{"formula": "monoclinic Tl3UNp2S6", "sg": "C2/m", "xc": "r2SCAN+rVV10", "electron density of states mass [m_e]": 3.3, "effective density of conduction states at 300 K [per cm³]": 1.5e+20, "distance to the next conduction band of its spin [eV]": 0.00, "distance to the conduction bottom of the other spin [eV]": 0.26, "hole mass [m_e]": 1.9, "hole density of states mass [m_e]": 3.7}
{"formula": "MgHg2CdSe4", "sg": "I-42m", "xc": "r2SCAN+rVV10", "electron density of states mass [m_e]": 0.078, "effective density of conduction states at 300 K [per cm³]": 5.5e+17, "distance to the next conduction band [eV]": 2.80, "hole mass [m_e]": 0.77, "hole density of states mass [m_e]": 1.5, "effective density of valence states at 300 K [per cm³]": 4.7e+19}
{"formula": "monoclinic KInSb", "sg": "C2/m", "xc": "r2SCAN+rVV10", "electron density of states mass [m_e]": 0.28, "effective density of conduction states at 300 K [per cm³]": 3.7e+18, "distance to the next conduction band [eV]": 1.03, "hole mass [m_e]": 0.53, "hole density of states mass [m_e]": 0.95, "effective density of valence states at 300 K [per cm³]": 2.3e+19}
{"formula": "rhombohedral SrCa7Mn7TiO24", "sg": "R3m", "xc": "r2SCAN+U", "electron density of states mass [m_e]": 2.0, "effective density of conduction states at 300 K [per cm³]": 7e+19, "distance to the next conduction band of its spin [eV]": 0.00, "distance to the conduction bottom of the other spin [eV]": 0.00, "hole mass [m_e]": 1.8, "hole density of states mass [m_e]": 3.6}